Q: What does optB88-vdW//r2SCAN+rVV10 give for tetrakis(dimethylamido)zirconium adsorbed on a full inhibitor layer of bis(dimethylamino)dimethylsilane (bound by SiMe2(NMe2)2 → SiC4H12N* + C2H6N*; 1.1 per nm²) on pristine (100) surface of TiN (surface cell area 1.78 nm²) (remark: not checked against measurements)?
A: The molecular adsorption energy (negative if bound) is -1.01 eV.

Q: What does HSE06-D3(BJ)//r2SCAN+rVV10 give for H2 adsorbed on Cu2O(100) with 5.6 bridging OH per nm² (a model of copper's native oxide), carrying the product of O-H* + MoCl5 → O-MoCl4* + HCl (surface cell area 1.43 nm²) (remark: not checked against measurements; its electronic state is in doubt)?
A: The molecular adsorption energy (negative if bound) is -0.10 eV.

Task: estimate the RPBE//r2SCAN+rVV10 result for (cyclopentadienyl)trimethoxohafnium adsorbed on bare copper(111) (surface cell area 0.88 nm²) (remark: not checked against measurements).
Answer: molecular adsorption energy (negative if bound) 1.28 eV

Q: What does rev-vdW-DF2//r2SCAN+rVV10 give for Mo(CO)6 adsorbed on a full inhibitor layer of butanal (bound by butanal → C4H7O* + ½ H2; 5.9 per nm²), less one molecule per cell, on bare Mo(110) (1.54 nm² cell) (remark: not checked against measurements)?
A: The molecular adsorption energy (negative if bound) is -0.32 eV.

Q: What does ωB97M-V//r2SCAN+rVV10 give for isopropoxodimethylaluminium adsorbed on a full inhibitor layer of acetic acid (bound by AcOH + OH* → C2H3O2* + H2O; 5.4 per nm²), less one molecule per cell, on a-Al2O3 slab with 7.2 surface OH per nm² (surface cell area 1.11 nm²) (remark: not checked against measurements; one patch of a glass that a learned potential made; the reference layer relaxed to a lower form; the slab has a lower form)?
A: The molecular adsorption energy (negative if bound) is -1.73 eV.

Q: What does ωB97M-V//r2SCAN+rVV10 give for tetrakis(dimethylamido)hafnium adsorbed on a full inhibitor layer of hexanethiol (bound by HexSH + OH* → C6H13S* + H2O; 4.2 per nm²), less one molecule per cell, on a-HfO2 slab with 6.7 surface OH per nm² (surface cell area 1.19 nm²) (remark: not checked against measurements; one patch of a glass that a learned potential made; the reference layer relaxed to a lower form)?
A: The molecular adsorption energy (negative if bound) is -0.91 eV.

Q: What does r2SCAN+rVV10 give for H2 adsorbed on methylated amorphous SiO2 (a model of SiOCH), with 2.8 Si-CH3 and 1.4 OH per nm², carrying the product of O-H* + Ru(EtCp)(dmpd) → O-Ru(EtCp)* + Hdmpd (1.45 nm² cell) (remark: not checked against measurements; one patch of a glass that a learned potential made; the precursor's own reaction is doubtful; the slab may have a lower form)?
A: The molecular adsorption energy (negative if bound) is -0.52 eV.

Q: What does rev-vdW-DF2//r2SCAN+rVV10 give for 3-hexyne adsorbed on OH- and NH-terminated β-Si3N4(0001) (6.0 OH/nm², 6.0 NH/nm²) (surface cell area 1.50 nm²) (remark: not checked against measurements; the slab has a lower form)?
A: The molecular adsorption energy (negative if bound) is -0.57 eV.

Q: What does r2SCAN+rVV10 give for HfCl4 adsorbed on a full inhibitor layer of (dimethylamino)trimethylsilane (bound by SiMe3(NMe2) + H* → SiC3H9* + C2H7N; 3.4 per nm²) on amorphous TiO2 with 4.1 OH per nm² (1.46 nm² cell) (remark: not checked against measurements; it binds more strongly between the inhibitors; one patch of a glass that a learned potential made)?
A: The molecular adsorption energy (negative if bound) is -0.44 eV.

Task: estimate the rev-vdW-DF2//r2SCAN+rVV10 result for H2 adsorbed on a full inhibitor layer of trimethoxy(propyl)silane (bound by Si(nPr)(OMe)3 → SiC6H15O3* + ½ H2; 1.9 per nm²) on bare ruthenium(0001) (surface cell area 1.57 nm²) (remark: r2SCAN+rVV10 missed its lab check on layers' densities and losses; the adsorbed molecule has a nearly broken bond; the reference surface relaxed to a lower form).
Answer: molecular adsorption energy (negative if bound) -0.23 eV

Task: estimate the optB88-vdW//r2SCAN+rVV10 result for MoO2Cl2 adsorbed on a full inhibitor layer of aniline (bound by aniline → aniline*; 1.8 per nm²) on bare Pt(111) (1.67 nm² cell) (remark: not checked against measurements).
Answer: molecular adsorption energy (negative if bound) -1.27 eV

Task: estimate the r2SCAN+rVV10 result for (cyclopentadienyl)tris(dimethylamido)hafnium adsorbed on a full inhibitor layer of ethanethiol (bound by EtSH → C2H5S* + ½ H2; 6.1 per nm²) on bare tungsten(110) (surface cell area 1.48 nm²) (remark: not checked against measurements).
Answer: molecular adsorption energy (negative if bound) -0.51 eV

Task: estimate the HSE06-D3(BJ)//r2SCAN+rVV10 result for Si2H6 adsorbed on amorphous Si2N2O substrate exposing 1.7 NH2, 3.4 OH and 3.4 NH sites per square nanometer (surface cell area 1.18 nm²) (remark: not checked against measurements; one patch of a glass that a learned potential made; the slab has a lower form).
Answer: molecular adsorption energy (negative if bound) -0.59 eV

Q: What does rev-vdW-DF2//r2SCAN+rVV10 give for tetrakis(dimethylamido)hafnium adsorbed on a full inhibitor layer of (dimethylamino)trimethylsilane (bound by SiMe3(NMe2) → SiC5H14N* + ½ H2; 2.0 per nm²), less one molecule per cell, on bare cobalt(0001) (surface cell area 1.47 nm²) (remark: not checked against measurements)?
A: The molecular adsorption energy (negative if bound) is -1.02 eV.

Task: estimate the HSE06-D3(BJ)//r2SCAN+rVV10 result for HfCl4 adsorbed on a full inhibitor layer of 3-hexyne (bound by hexyne + H* → C6H11*; 2.7 per nm²) on amorphous MoO3 with 4.1 OH per nm² (a model of molybdenum's native oxide) (1.46 nm² cell) (remark: not checked against measurements; one patch of a glass that a learned potential made).
Answer: molecular adsorption energy (negative if bound) -0.95 eV